First-principles data

Calculations on Mg3Ta2N4 in P21/m, monoclinic with r²SCAN yield a magnetization M of 0.00 μ_B/atom.
Calculations on Ga2AlAs3 in Imm2 with r²SCAN yield a G of 47 GPa and an elastic modulus of 116 GPa.
With r²SCAN+rVV10, we obtain for MgSnN2 in R-3m a mass density of 6.38 g/cm3 and an energy of cohesion of 4.24 eV per atom.
Calculations on GaHfN in Pm with r²SCAN yield a mass density of 10.38 g/cm3, an E_hull (compound itself excluded from the hull) of 61 meV per atom, an energy of cohesion of 5.88 eV per atom and a DOS at the Fermi level of 0.18 per eV per atom.
With r²SCAN+U+rVV10, we obtain for NiFe2Cl6 in C2/c, monoclinic a ΔEf of -1.05 eV per atom.
With r²SCAN, we obtain for BaTi5GaN2 in Cmcm, orthorhombic a cell volume per atom of 18.9 Å^3/atom.
With r²SCAN, we obtain for HfFeP in Pnma a mass density of 10.46 g/cm3, an E_hull (compound itself excluded from the hull) of 19 meV per atom, an energy of cohesion of 5.76 eV per atom and a DOS at the Fermi level of 0.39 per eV per atom.
Calculations on RbCuCoO2 in P21, monoclinic with r²SCAN+U yield a cell volume per atom of 18.7 Å^3/atom.